DFT results

DFT-r2SCAN gives tetragonal La2Pd4Al3Sn (P-4m2) a unscreened plasma energy of free electrons of 4.23 eV, a least unscreened plasma energy over polarisations of 2.93 eV, a lowest plasmon of 12.16 eV, a plasmonic quality −ε1/ε2 at 633 nm of 0.73, a sunlight absorbed by an opaque piece of 36 % and a daylight through a 10 nm film of 38 %. DFT-r2SCAN predicts that orthorhombic Mg2Ga6Ge (Immm) has a unscreened plasma energy of free electrons of 8.31 eV, a least unscreened plasma energy over polarisations of 8.11 eV, a lowest plasmon of 13.89 eV, a plasmonic quality −ε1/ε2 at 633 nm of 1.5, a sunlight absorbed by an opaque piece of 14 % and a daylight through a 10 nm film of 9 %.